{"formula": "Tl2Cu2GeTe4", "sg": "Fmm2", "case": "(110) surface, 8.3 Å film", "xc": "HSE06", "ionization potential (IP) [eV]": 5.51}
{"formula": "ordered Zr0.5Ti0.5Si2(010)", "sg": "P-1", "case": "15.1 Å thick", "xc": "PBEsol", "work function φ [eV]": 3.85}
{"formula": "Ca2NbNi3As4", "sg": "C222", "case": "scandium-for-calcium substitution, 1/6 substitution", "xc": "r2SCAN+SOC", "remark": "doubtful: it includes the strain energy of another functional's geometry", "energy of substitution [eV]": 0.42}
{"formula": "UB2O6", "case": "Si substituting for B in a sheet, 1 in 6", "xc": "r2SCAN", "remark": "doubtful: the cell isn't fully relaxed", "work function φ [eV]": 5.23}
{"formula": "YScPt4Al2", "sg": "P-6m2", "case": "neutral Al-on-Y antisite, 32-atom cell, from the pure elements", "xc": "PBEsol", "formation energy E_f [eV]": 1.58}
{"formula": "ordered TiPtS1.5Se2.5", "sg": "Pm", "case": "neutral platinum vacancy (site 2 of 2), 24-atom supercell, referenced to the pure elements", "xc": "LDA", "remark": "doubtful: it includes the strain energy of another functional's geometry", "formation energy E_f [eV]": 3.67}
{"formula": "MgScPd6", "sg": "P4/mmm", "case": "neutral Pd vacancy (next to 8 Pd and 4 Sc), 32-atom cell", "xc": "PBEsol", "electronic density of states near the Fermi level (within about 0.4 eV) [states/eV per atom]": 0.781}
{"formula": "Ra2YOsO6", "sg": "I4/mmm", "case": "neutral yttrium antisite on the radium site, calculated in a cell of 40 atoms", "xc": "r2SCAN", "remark": "not the ground state", "average nearest-neighbor outward relaxation at the defect site [Å]": -0.150, "maximum host-atom displacement Δr_max [Å]": 0.152}